Relaxed structures from a DFT study of these cases:
- tricarbonyl(trimethylenemethane)ruthenium adsorbed on a full inhibitor layer of HCOOH (bound by HCOOH → CHO2* + ½ H2; 6.7 per nm²) on bare Cu(111)
- the reaction Ru(tmm)(CO)3 → Ru(tmm)(CO)2* + CO* (Ru(tmm)(CO)3 = tricarbonyl(trimethylenemethane)ruthenium) at a full inhibitor layer of HCOOH (bound by HCOOH → CHO2* + ½ H2; 6.7 per nm²) on bare Cu(111)
- the reaction [CHO2]* + Ru(tmm)(CO)3 → [CHO2]Ru(tmm)(CO)2* + CO (Ru(tmm)(CO)3 = tricarbonyl(trimethylenemethane)ruthenium) at a full inhibitor layer of HCOOH (bound by HCOOH → CHO2* + ½ H2; 6.7 per nm²) on bare Cu(111)
- tricarbonyl(trimethylenemethane)ruthenium adsorbed on a full inhibitor layer of HCOOH (bound by HCOOH → CHO2* + ½ H2; 6.7 per nm²), less one molecule per cell, on bare Cu(111)
- the reaction Ru(tmm)(CO)3 → Ru(tmm)(CO)2* + CO* (Ru(tmm)(CO)3 = tricarbonyl(trimethylenemethane)ruthenium) at a full inhibitor layer of HCOOH (bound by HCOOH → CHO2* + ½ H2; 6.7 per nm²), less one molecule per cell, on bare Cu(111)
- the reaction [CHO2]* + Ru(tmm)(CO)3 → [CHO2]Ru(tmm)(CO)2* + CO (Ru(tmm)(CO)3 = tricarbonyl(trimethylenemethane)ruthenium) at a full inhibitor layer of HCOOH (bound by HCOOH → CHO2* + ½ H2; 6.7 per nm²), less one molecule per cell, on bare Cu(111)

They can include metastable forms and reference structures, such as a clean host or a free molecule. Learned potentials proposed many of the starting structures, and made any amorphous part.

A slab (C17Cu108H16O23Ru), relaxed in r2SCAN+rVV10 with the first 54 atoms held:
165
Lattice="13.0813 0 0 -6.5407 11.3288 0 0 0 27.5" pbc="T T F"
Cu 2.907 0 6
Cu 7.267 0 6
Cu 11.628 0 6
Cu 0.727 1.259 6
Cu 5.087 1.259 6
Cu 9.448 1.259 6
Cu -1.454 2.518 6
Cu 2.907 2.518 6
Cu 7.267 2.518 6
Cu 0.727 3.776 6
Cu 5.087 3.776 6
Cu 9.448 3.776 6
Cu -1.454 5.035 6
Cu 2.907 5.035 6
Cu 7.267 5.035 6
Cu -3.634 6.294 6
Cu 0.727 6.294 6
Cu 5.087 6.294 6
Cu -1.454 7.553 6
Cu 2.907 7.553 6
Cu 7.267 7.553 6
Cu -3.634 8.811 6
Cu 0.727 8.811 6
Cu 5.087 8.811 6
Cu -5.814 10.07 6
Cu -1.453 10.07 6
Cu 2.907 10.07 6
Cu 1.454 0 8.055
Cu 5.814 0 8.055
Cu 10.174 0 8.055
Cu -0.727 1.259 8.055
Cu 3.634 1.259 8.055
Cu 7.994 1.259 8.055
Cu 1.454 2.518 8.055
Cu 5.814 2.518 8.055
Cu 10.174 2.518 8.055
Cu -0.727 3.776 8.055
Cu 3.634 3.776 8.055
Cu 7.994 3.776 8.055
Cu -2.907 5.035 8.055
Cu 1.454 5.035 8.055
Cu 5.814 5.035 8.055
Cu -0.727 6.294 8.055
Cu 3.634 6.294 8.055
Cu 7.994 6.294 8.055
Cu -2.907 7.553 8.055
Cu 1.454 7.553 8.055
Cu 5.814 7.553 8.055
Cu -5.087 8.811 8.055
Cu -0.727 8.811 8.055
Cu 3.634 8.811 8.055
Cu -2.907 10.07 8.055
Cu 1.454 10.07 8.055
Cu 5.814 10.07 8.055
Cu 2.155 1.241 10.086
Cu 6.533 1.233 10.139
Cu 10.894 1.241 10.083
Cu -0.024 2.503 10.116
Cu 4.365 2.505 10.09
Cu 8.722 2.499 10.122
Cu 6.534 3.731 10.079
Cu 2.152 3.767 10.08
Cu 10.897 3.768 10.111
Cu -0.006 5.026 10.143
Cu 4.338 5.019 10.11
Cu 8.69 5.021 10.081
Cu -2.182 6.283 10.125
Cu 2.171 6.271 10.133
Cu 6.51 6.283 10.093
Cu 8.719 7.526 10.108
Cu 4.349 7.552 10.085
Cu -2.187 8.795 10.13
Cu 2.164 8.795 10.139
Cu 6.537 8.789 10.108
Cu -4.339 10.07 10.101
Cu 4.35 10.066 10.097
Cu -2.174 11.308 10.135
Cu 2.148 11.306 10.087
Cu 6.555 11.289 10.084
Cu -0.017 7.534 10.162
Cu -0.014 10.033 10.162
Cu 2.889 2.498 12.03
Cu 2.898 0.037 12.147
Cu 0.706 1.224 12.127
Cu 9.456 1.217 12.094
Cu 11.54 2.516 12.144
Cu 0.699 3.701 12.147
Cu 5.087 3.755 12.122
Cu 9.402 3.783 12.114
Cu -1.43 5.02 12.147
Cu 7.182 5.009 12.061
Cu 9.395 6.245 12.123
Cu 5.016 6.311 12.117
Cu 2.926 7.538 12.129
Cu 7.223 7.466 12.127
Cu -3.674 8.79 12.116
Cu 5.101 8.852 12.116
Cu -5.771 10.015 12.121
Cu 2.915 10.076 12.119
Cu 5.148 11.308 12.073
Cu 5.09 1.285 12.157
Cu 7.316 2.477 12.161
Cu 2.889 4.949 12.155
Cu 0.737 6.267 12.181
Cu -1.515 7.541 12.191
Cu 0.752 8.778 12.226
Cu -1.487 10.055 12.194
Cu 0.68 11.3 12.159
O 12.752 0.488 13.827
O 6.099 4.536 13.822
O 9.309 5.077 13.869
O 3.907 7.007 13.919
O -4.715 9.367 13.892
O 3.047 11.214 13.85
O 2.756 0.778 14.009
O 2.997 4.267 14.041
O 7.371 0.034 14.138
O 4.857 1.576 14.101
O 11.351 2.213 14.127
O 7.476 2.797 14.149
O 0.911 3.425 14.092
O -1.549 4.971 14.118
O 0.921 6.342 14.136
O 7.356 7.38 14.13
O -1.928 7.728 14.134
O 4.995 8.957 14.122
O 1.078 8.583 14.195
O -1.683 9.963 14.166
C 12.067 1.289 14.548
C 8.533 0.001 14.564
C 3.758 1.25 14.607
C 6.789 3.748 14.553
C 1.972 3.822 14.624
C -2.7 5.011 14.565
C 4.458 7.935 14.589
C 7.862 8.425 14.582
C 1.055 7.438 14.719
C -1.871 8.851 14.703
H 8.694 0.082 15.647
H 12.124 1.124 15.633
H 6.762 3.953 15.632
H 3.651 1.41 15.691
H 2.027 3.755 15.722
H -2.837 4.983 15.655
H 4.453 7.811 15.683
H 7.887 8.562 15.673
H 1.166 7.401 15.815
H -1.999 8.841 15.797
H 6.066 1.085 16.126
H -0.001 10.029 16.316
O -3.837 10.473 16.938
C 6.32 1.194 17.175
C 0.251 10.17 17.361
C -2.892 10.745 17.525
H 6.412 2.207 17.552
C 7.09 0.168 17.805
H 0.722 9.336 17.869
Ru -1.355 11.169 18.581
C 7.283 0.316 19.213
C 4.345 1.231 19.584
H 7.399 1.312 19.623
C -1.617 9.759 19.843
H 1.222 10.845 19.763
O 3.874 2.092 20.173
O -1.731 8.909 20.6

A slab (C17Cu108H16O23Ru), relaxed in r2SCAN+rVV10 with the first 54 atoms held:
165
Lattice="13.0813 0 0 -6.5407 11.3288 0 0 0 27.5" pbc="T T F"
Cu 2.907 0 6
Cu 7.267 0 6
Cu 11.628 0 6
Cu 0.727 1.259 6
Cu 5.087 1.259 6
Cu 9.448 1.259 6
Cu -1.454 2.518 6
Cu 2.907 2.518 6
Cu 7.267 2.518 6
Cu 0.727 3.776 6
Cu 5.087 3.776 6
Cu 9.448 3.776 6
Cu -1.454 5.035 6
Cu 2.907 5.035 6
Cu 7.267 5.035 6
Cu -3.634 6.294 6
Cu 0.727 6.294 6
Cu 5.087 6.294 6
Cu -1.454 7.553 6
Cu 2.907 7.553 6
Cu 7.267 7.553 6
Cu -3.634 8.811 6
Cu 0.727 8.811 6
Cu 5.087 8.811 6
Cu -5.814 10.07 6
Cu -1.453 10.07 6
Cu 2.907 10.07 6
Cu 1.454 0 8.055
Cu 5.814 0 8.055
Cu 10.174 0 8.055
Cu -0.727 1.259 8.055
Cu 3.634 1.259 8.055
Cu 7.994 1.259 8.055
Cu 1.454 2.518 8.055
Cu 5.814 2.518 8.055
Cu 10.174 2.518 8.055
Cu -0.727 3.776 8.055
Cu 3.634 3.776 8.055
Cu 7.994 3.776 8.055
Cu -2.907 5.035 8.055
Cu 1.454 5.035 8.055
Cu 5.814 5.035 8.055
Cu -0.727 6.294 8.055
Cu 3.634 6.294 8.055
Cu 7.994 6.294 8.055
Cu -2.907 7.553 8.055
Cu 1.454 7.553 8.055
Cu 5.814 7.553 8.055
Cu -5.087 8.811 8.055
Cu -0.727 8.811 8.055
Cu 3.634 8.811 8.055
Cu -2.907 10.07 8.055
Cu 1.454 10.07 8.055
Cu 5.814 10.07 8.055
Cu 2.155 1.242 10.086
Cu 6.534 1.234 10.139
Cu 10.895 1.242 10.083
Cu -0.024 2.504 10.115
Cu 4.366 2.506 10.091
Cu 8.723 2.5 10.122
Cu 6.535 3.732 10.079
Cu 2.153 3.767 10.08
Cu 10.898 3.77 10.111
Cu -0.005 5.027 10.143
Cu 4.339 5.02 10.111
Cu 8.69 5.022 10.081
Cu -2.181 6.284 10.125
Cu 2.171 6.271 10.131
Cu 6.51 6.284 10.095
Cu 8.719 7.527 10.108
Cu 4.351 7.553 10.085
Cu -2.187 8.796 10.13
Cu 2.164 8.796 10.137
Cu 6.538 8.791 10.109
Cu -4.339 10.072 10.101
Cu 4.351 10.067 10.097
Cu -2.173 11.309 10.135
Cu 2.149 11.307 10.087
Cu 6.556 11.29 10.085
Cu -0.017 7.535 10.162
Cu -0.013 10.035 10.162
Cu 2.89 2.498 12.032
Cu 2.899 0.038 12.146
Cu 0.706 1.224 12.127
Cu 9.457 1.217 12.095
Cu 11.54 2.517 12.142
Cu 0.698 3.702 12.146
Cu 5.088 3.756 12.122
Cu 9.402 3.784 12.115
Cu -1.43 5.021 12.147
Cu 7.181 5.01 12.063
Cu 9.395 6.246 12.123
Cu 5.015 6.313 12.121
Cu 2.924 7.539 12.123
Cu 7.223 7.468 12.127
Cu -3.674 8.791 12.115
Cu 5.1 8.853 12.116
Cu -5.77 10.015 12.122
Cu 2.914 10.075 12.117
Cu 5.149 11.309 12.073
Cu 5.091 1.286 12.157
Cu 7.317 2.477 12.159
Cu 2.888 4.949 12.153
Cu 0.737 6.267 12.181
Cu -1.515 7.542 12.191
Cu 0.753 8.778 12.226
Cu -1.487 10.055 12.194
Cu 0.679 11.3 12.16
O 12.752 0.49 13.828
O 6.103 4.532 13.825
O 3.047 11.23 13.844
O 9.309 5.078 13.868
O 3.927 6.991 13.911
O -4.719 9.372 13.892
O 2.76 0.786 14.006
O 2.998 4.256 14.035
O 7.371 0.032 14.14
O 4.864 1.574 14.104
O 11.354 2.217 14.126
O 7.482 2.793 14.147
O 0.908 3.426 14.091
O -1.548 4.974 14.118
O 0.927 6.341 14.136
O 7.353 7.385 14.132
O -1.93 7.727 14.134
O 4.985 8.956 14.124
O 1.082 8.582 14.194
O -1.685 9.962 14.167
C 12.069 1.294 14.548
C 8.534 0.006 14.563
C 3.764 1.248 14.608
C 6.792 3.742 14.553
C 1.97 3.82 14.622
C -2.699 5.013 14.565
C 4.459 7.927 14.586
C 7.86 8.43 14.583
C 1.059 7.437 14.719
C -1.875 8.849 14.703
H 8.699 0.083 15.645
H 12.128 1.132 15.633
H 6.764 3.942 15.633
H 3.657 1.399 15.693
H 2.026 3.758 15.72
H -2.836 4.985 15.655
H 4.443 7.803 15.68
H 7.887 8.565 15.674
H 1.17 7.4 15.815
H -2.007 8.84 15.796
H 6.058 1.1 16.157
H -0.009 10.042 16.273
O -3.851 10.482 16.944
C 6.317 1.18 17.207
C 0.249 10.151 17.32
C -2.898 10.729 17.531
H 6.412 2.181 17.612
C 7.092 0.136 17.801
H 0.724 9.304 17.8
Ru -1.347 11.112 18.581
C 7.295 0.241 19.211
C 4.364 1.135 19.647
H 7.415 1.223 19.651
H 1.239 10.753 19.732
C -1.601 9.655 19.79
O 3.905 1.969 20.281
O -1.709 8.774 20.511

A slab (C17Cu108H16O23Ru), relaxed in r2SCAN+rVV10 with the first 54 atoms held:
165
Lattice="13.0813 0 0 -6.5407 11.3288 0 0 0 27.5" pbc="T T F"
Cu 2.907 0 6
Cu 7.267 0 6
Cu 11.628 0 6
Cu 0.727 1.259 6
Cu 5.087 1.259 6
Cu 9.448 1.259 6
Cu -1.454 2.518 6
Cu 2.907 2.518 6
Cu 7.267 2.518 6
Cu 0.727 3.776 6
Cu 5.087 3.776 6
Cu 9.448 3.776 6
Cu -1.454 5.035 6
Cu 2.907 5.035 6
Cu 7.267 5.035 6
Cu -3.634 6.294 6
Cu 0.727 6.294 6
Cu 5.087 6.294 6
Cu -1.454 7.553 6
Cu 2.907 7.553 6
Cu 7.267 7.553 6
Cu -3.634 8.811 6
Cu 0.727 8.811 6
Cu 5.087 8.811 6
Cu -5.814 10.07 6
Cu -1.453 10.07 6
Cu 2.907 10.07 6
Cu 1.454 0 8.055
Cu 5.814 0 8.055
Cu 10.174 0 8.055
Cu -0.727 1.259 8.055
Cu 3.634 1.259 8.055
Cu 7.994 1.259 8.055
Cu 1.454 2.518 8.055
Cu 5.814 2.518 8.055
Cu 10.174 2.518 8.055
Cu -0.727 3.776 8.055
Cu 3.634 3.776 8.055
Cu 7.994 3.776 8.055
Cu -2.907 5.035 8.055
Cu 1.454 5.035 8.055
Cu 5.814 5.035 8.055
Cu -0.727 6.294 8.055
Cu 3.634 6.294 8.055
Cu 7.994 6.294 8.055
Cu -2.907 7.553 8.055
Cu 1.454 7.553 8.055
Cu 5.814 7.553 8.055
Cu -5.087 8.811 8.055
Cu -0.727 8.811 8.055
Cu 3.634 8.811 8.055
Cu -2.907 10.07 8.055
Cu 1.454 10.07 8.055
Cu 5.814 10.07 8.055
Cu 2.167 1.249 10.098
Cu 6.52 1.228 10.127
Cu 10.883 1.231 10.098
Cu -0.041 2.497 10.097
Cu 4.361 2.506 10.11
Cu 8.736 2.509 10.137
Cu 6.544 3.737 10.093
Cu 2.148 3.759 10.084
Cu 10.88 3.774 10.116
Cu -0.013 5.011 10.13
Cu 4.352 5.011 10.12
Cu 8.695 5.029 10.115
Cu -2.174 6.292 10.113
Cu 2.188 6.265 10.106
Cu 6.503 6.266 10.119
Cu 0.014 7.519 10.116
Cu 4.344 7.546 10.106
Cu 8.69 7.542 10.094
Cu -2.192 8.774 10.109
Cu 2.172 8.823 10.093
Cu 6.529 8.781 10.126
Cu -0.03 10.031 10.125
Cu -4.338 10.051 10.131
Cu 4.366 10.063 10.121
Cu -2.19 11.315 10.122
Cu 2.145 11.324 10.094
Cu 6.548 11.29 10.09
Cu 0.697 1.237 12.088
Cu 9.43 1.211 12.145
Cu 7.306 2.422 12.113
Cu 2.896 2.525 12.086
Cu 11.518 2.508 12.119
Cu 0.648 3.677 12.135
Cu 5.126 3.748 12.136
Cu -1.458 5.035 12.143
Cu 2.889 4.969 12.131
Cu 7.203 5.005 12.131
Cu 0.769 6.191 12.142
Cu 9.446 6.294 12.084
Cu 7.195 7.467 12.145
Cu 2.868 7.585 12.092
Cu -5.771 9.998 12.124
Cu -1.554 10.045 12.135
Cu 2.925 10.107 12.102
Cu 0.637 11.245 12.141
Cu 5.153 11.321 12.129
Cu 2.856 0.042 12.165
Cu 5.061 1.258 12.168
Cu 9.389 3.822 12.185
Cu 4.968 6.302 12.162
Cu -1.373 7.531 12.16
Cu -3.648 8.737 12.155
Cu 0.743 8.782 12.151
Cu 5.065 8.824 12.155
O 2.989 3.777 13.866
O 6.175 4.273 13.867
O -3.602 7.44 13.93
O 1.976 8.219 13.921
O 2.931 11.253 13.875
O 12.368 0.447 13.999
C -5.595 9.912 13.953
O 2.734 0.646 14.086
O 4.851 1.396 14.126
O 11.194 2.34 14.081
O 7.447 2.443 14.095
O 0.81 3.305 14.102
O 9.373 4.455 14.096
O -1.555 5.107 14.089
O 1.219 6.118 14.094
O 4.48 6.553 14.077
O 7.294 7.019 14.136
O -0.87 7.921 14.073
O 4.959 8.751 14.125
O -1.949 9.88 14.084
O 0.727 10.933 14.117
C 11.813 1.401 14.616
C 6.8 3.399 14.553
C 1.938 3.566 14.558
C -2.621 4.784 14.65
C 8.449 7.103 14.588
C 1.605 7.196 14.578
C -1.391 8.909 14.644
C 1.874 11.087 14.57
C 3.785 1.034 14.667
C 4.707 7.644 14.659
O -5.49 9.766 15.082
H 6.755 3.521 15.644
H 2.058 3.597 15.649
H 11.889 1.4 15.711
H 8.606 6.878 15.653
H 1.651 7.276 15.675
H -1.353 8.924 15.745
H 2.014 11.074 15.658
H 3.746 1.08 15.766
H -2.624 4.809 15.751
H 4.668 7.631 15.76
C 5.29 10.36 17.009
O 4.148 10.502 17.004
C 1.141 0.53 17.21
H 7.296 7.182 17.229
Ru 7.138 10.052 17.231
O 1.459 1.632 17.315
H -3.595 8.441 17.365
C 6.896 7.918 17.916
C -4.072 9.12 18.065
H 5.918 7.696 18.324
H -3.417 9.804 18.588
C 7.782 8.732 18.678
C 7.111 9.817 19.36
H 6.132 9.629 19.786
H -5.367 10.541 19.894

A slab (C17Cu108H16O23Ru), relaxed in r2SCAN+rVV10 with the first 54 atoms held:
165
Lattice="13.0813 0 0 -6.5407 11.3288 0 0 0 27.5" pbc="T T F"
Cu 2.907 0 6
Cu 7.267 0 6
Cu 11.628 0 6
Cu 0.727 1.259 6
Cu 5.087 1.259 6
Cu 9.448 1.259 6
Cu -1.454 2.518 6
Cu 2.907 2.518 6
Cu 7.267 2.518 6
Cu 0.727 3.776 6
Cu 5.087 3.776 6
Cu 9.448 3.776 6
Cu -1.454 5.035 6
Cu 2.907 5.035 6
Cu 7.267 5.035 6
Cu -3.634 6.294 6
Cu 0.727 6.294 6
Cu 5.087 6.294 6
Cu -1.454 7.553 6
Cu 2.907 7.553 6
Cu 7.267 7.553 6
Cu -3.634 8.811 6
Cu 0.727 8.811 6
Cu 5.087 8.811 6
Cu -5.814 10.07 6
Cu -1.453 10.07 6
Cu 2.907 10.07 6
Cu 1.454 0 8.055
Cu 5.814 0 8.055
Cu 10.174 0 8.055
Cu -0.727 1.259 8.055
Cu 3.634 1.259 8.055
Cu 7.994 1.259 8.055
Cu 1.454 2.518 8.055
Cu 5.814 2.518 8.055
Cu 10.174 2.518 8.055
Cu -0.727 3.776 8.055
Cu 3.634 3.776 8.055
Cu 7.994 3.776 8.055
Cu -2.907 5.035 8.055
Cu 1.454 5.035 8.055
Cu 5.814 5.035 8.055
Cu -0.727 6.294 8.055
Cu 3.634 6.294 8.055
Cu 7.994 6.294 8.055
Cu -2.907 7.553 8.055
Cu 1.454 7.553 8.055
Cu 5.814 7.553 8.055
Cu -5.087 8.811 8.055
Cu -0.727 8.811 8.055
Cu 3.634 8.811 8.055
Cu -2.907 10.07 8.055
Cu 1.454 10.07 8.055
Cu 5.814 10.07 8.055
Cu 2.159 1.241 10.12
Cu 6.519 1.226 10.132
Cu 10.887 1.235 10.082
Cu -0.031 2.495 10.101
Cu 4.357 2.505 10.108
Cu 8.73 2.502 10.12
Cu 6.537 3.734 10.09
Cu 2.153 3.757 10.083
Cu 10.885 3.784 10.096
Cu -0.005 5.014 10.125
Cu 4.355 5.014 10.12
Cu 8.681 5.024 10.086
Cu -2.175 6.3 10.115
Cu 2.188 6.267 10.104
Cu 6.504 6.275 10.118
Cu 0.005 7.522 10.123
Cu 4.347 7.547 10.104
Cu 8.701 7.536 10.117
Cu -2.198 8.78 10.132
Cu 2.17 8.82 10.089
Cu 6.537 8.784 10.129
Cu -0.029 10.035 10.132
Cu 4.369 10.062 10.11
Cu -2.193 11.313 10.128
Cu 2.143 11.318 10.086
Cu 6.556 11.291 10.095
Cu -4.334 10.042 10.16
Cu 11.677 -0.001 12.103
Cu 0.683 1.243 12.136
Cu 9.436 1.211 12.118
Cu 7.312 2.432 12.119
Cu 2.893 2.519 12.091
Cu 11.511 2.536 12.089
Cu 0.661 3.688 12.132
Cu 5.119 3.748 12.136
Cu 9.388 3.792 12.129
Cu -1.43 5.043 12.129
Cu 2.895 4.973 12.125
Cu 7.189 5.006 12.111
Cu 0.776 6.207 12.144
Cu 9.437 6.229 12.082
Cu 7.213 7.468 12.149
Cu 2.874 7.587 12.086
Cu 0.744 8.783 12.15
Cu 5.069 8.831 12.149
Cu -1.536 10.049 12.143
Cu 7.305 10.002 12.143
Cu 2.928 10.102 12.09
Cu 2.863 0.031 12.19
Cu 5.069 1.266 12.164
Cu 4.972 6.313 12.167
Cu -1.397 7.529 12.184
Cu -3.647 8.694 12.221
Cu 0.658 11.257 12.156
O 12.533 0.695 13.909
O 2.998 3.804 13.861
O 6.17 4.308 13.857
O 9.361 4.807 13.939
O 1.939 8.271 13.915
O 3.028 11.288 13.852
C -5.698 10 13.988
O 2.793 0.624 14.11
O 4.88 1.46 14.117
O 11.141 2.427 14.07
O 7.532 2.547 14.103
O 0.816 3.359 14.108
O -1.508 5.146 14.095
O 1.232 6.153 14.097
O 4.481 6.583 14.084
O 7.327 7.073 14.111
O -3.675 7.907 14.131
O -0.915 7.896 14.095
O 4.932 8.787 14.123
O -1.752 9.972 14.099
O 0.82 11.041 14.134
C 11.856 1.544 14.572
C 6.838 3.475 14.551
C 1.949 3.61 14.559
C -2.63 4.954 14.585
C 1.603 7.238 14.577
C 1.977 11.16 14.568
C 3.836 1.058 14.674
C 8.426 7.32 14.654
C 4.697 7.678 14.662
C -1.316 8.944 14.66
O -5.643 9.91 15.123
H 2.073 3.646 15.649
H 6.79 3.61 15.64
H 11.915 1.479 15.666
H -2.709 4.924 15.682
H 8.549 7.002 15.701
H 1.666 7.317 15.673
H 2.135 11.151 15.653
H 3.809 1.108 15.773
H 4.664 7.669 15.763
H -1.271 8.961 15.76
C 5.237 10.554 17.143
C 1.119 0.692 17.238
O 4.097 10.713 17.178
O 1.468 1.786 17.323
H 7.227 7.353 17.264
H -3.648 8.609 17.29
Ru 7.088 10.222 17.28
C 6.866 8.091 17.97
C -4.09 9.281 18.019
H 5.908 7.876 18.427
H -3.411 9.966 18.511
C 7.795 8.896 18.691
C 7.162 9.983 19.406
H 6.204 9.799 19.877
H -5.286 10.703 19.913

A slab (C17Cu108H16O23Ru), relaxed in r2SCAN+rVV10 with the first 54 atoms held:
165
Lattice="13.0813 0 0 -6.5407 11.3288 0 0 0 27.5" pbc="T T F"
Cu 2.907 0 6
Cu 7.267 0 6
Cu 11.628 0 6
Cu 0.727 1.259 6
Cu 5.087 1.259 6
Cu 9.448 1.259 6
Cu -1.454 2.518 6
Cu 2.907 2.518 6
Cu 7.267 2.518 6
Cu 0.727 3.776 6
Cu 5.087 3.776 6
Cu 9.448 3.776 6
Cu -1.454 5.035 6
Cu 2.907 5.035 6
Cu 7.267 5.035 6
Cu -3.634 6.294 6
Cu 0.727 6.294 6
Cu 5.087 6.294 6
Cu -1.454 7.553 6
Cu 2.907 7.553 6
Cu 7.267 7.553 6
Cu -3.634 8.811 6
Cu 0.727 8.811 6
Cu 5.087 8.811 6
Cu -5.814 10.07 6
Cu -1.453 10.07 6
Cu 2.907 10.07 6
Cu 1.454 0 8.055
Cu 5.814 0 8.055
Cu 10.174 0 8.055
Cu -0.727 1.259 8.055
Cu 3.634 1.259 8.055
Cu 7.994 1.259 8.055
Cu 1.454 2.518 8.055
Cu 5.814 2.518 8.055
Cu 10.174 2.518 8.055
Cu -0.727 3.776 8.055
Cu 3.634 3.776 8.055
Cu 7.994 3.776 8.055
Cu -2.907 5.035 8.055
Cu 1.454 5.035 8.055
Cu 5.814 5.035 8.055
Cu -0.727 6.294 8.055
Cu 3.634 6.294 8.055
Cu 7.994 6.294 8.055
Cu -2.907 7.553 8.055
Cu 1.454 7.553 8.055
Cu 5.814 7.553 8.055
Cu -5.087 8.811 8.055
Cu -0.727 8.811 8.055
Cu 3.634 8.811 8.055
Cu -2.907 10.07 8.055
Cu 1.454 10.07 8.055
Cu 5.814 10.07 8.055
Cu 2.167 1.234 10.119
Cu 6.501 1.242 10.081
Cu 10.903 1.24 10.137
Cu -0.011 2.499 10.114
Cu 4.36 2.531 10.093
Cu 8.725 2.487 10.114
Cu 2.172 3.745 10.1
Cu 6.553 3.741 10.081
Cu 10.878 3.744 10.101
Cu -0.022 5.016 10.073
Cu 4.359 5.032 10.109
Cu 8.724 5.02 10.103
Cu -2.21 6.311 10.14
Cu 2.172 6.262 10.107
Cu 6.526 6.287 10.075
Cu 0.001 7.525 10.12
Cu 4.344 7.545 10.141
Cu 8.716 7.528 10.111
Cu -2.187 8.798 10.124
Cu 2.181 8.782 10.09
Cu 6.5 8.815 10.114
Cu -4.376 10.04 10.128
Cu -0.011 10.056 10.094
Cu 4.344 10.071 10.13
Cu -2.203 11.302 10.116
Cu 2.173 11.306 10.102
Cu -6.523 11.312 10.16
Cu 7.199 0.017 12.08
Cu 5.023 1.266 12.107
Cu 2.927 2.514 12.112
Cu 7.263 2.47 12.108
Cu 9.415 3.736 12.149
Cu 0.705 3.784 12.099
Cu 5.154 3.788 12.124
Cu -1.513 5.025 12.059
Cu 2.962 4.965 12.116
Cu 7.249 5.021 12.054
Cu 0.699 6.223 12.139
Cu 5.094 6.329 12.149
Cu 2.852 7.457 12.143
Cu 7.23 7.534 12.066
Cu -3.616 8.734 12.133
Cu 0.719 8.799 12.09
Cu 2.849 10.032 12.133
Cu -1.458 10.071 12.14
Cu -3.689 11.262 12.147
Cu 9.477 1.186 12.156
Cu 0.737 1.297 12.194
Cu 11.604 2.546 12.153
Cu 9.405 6.244 12.238
Cu -1.423 7.506 12.186
Cu 5.005 8.817 12.19
Cu 7.256 9.997 12.203
Cu 5.121 11.327 12.154
O 7.075 1.25 13.805
O 4.047 1.938 13.834
O 0.69 5.043 13.907
O 1.695 9.499 13.89
O 5.971 4.177 13.95
O 2.85 0.074 14.138
O 9.269 0.936 14.129
O 0.769 1.959 14.092
O -1.332 2.769 14.1
O 9.039 3.725 14.088
O 2.888 4.635 14.089
O 5.306 6.316 14.119
O 2.44 7.399 14.118
O -0.919 7.815 14.079
O -3.627 8.617 14.09
O 4.592 9.131 14.105
O 7.336 9.336 14.094
O -1.204 10.048 14.094
O 5.297 11.258 14.101
O 8.849 5.963 14.172
C 8.11 1.084 14.54
C 3.468 1.062 14.559
C 1.758 4.832 14.568
C 5.639 5.215 14.598
C 2.055 8.488 14.574
C -1.064 8.933 14.644
C -0.282 2.377 14.653
C 8.808 4.807 14.669
C -4.692 8.94 14.655
C 4.946 10.2 14.664
H -1.994 5.792 15.548
H 7.932 1.065 15.623
H 3.531 1.218 15.645
H 8.537 4.738 15.734
H 1.659 4.803 15.664
H 5.673 5.132 15.696
H 1.998 8.596 15.669
H -1.038 8.924 15.745
H -0.258 2.424 15.753
H -4.719 8.86 15.752
H 4.934 10.207 15.764
H -0.256 6.039 16.023
C -1.287 5.994 16.341
O 9.747 2.565 17.096
H 9.278 6.378 17.146
C 10.387 3.419 17.509
C -1.699 6.773 17.465
C -3.044 6.558 17.898
O 1.038 3.362 18.088
C 0.023 3.89 18.165
Ru -1.627 4.836 18.228
H 0.316 6.927 18.254
C -0.734 6.875 18.516
H -3.379 7.028 18.814
H -1.017 7.353 19.445
C -2.057 4.495 20.065
O -2.316 4.315 21.164
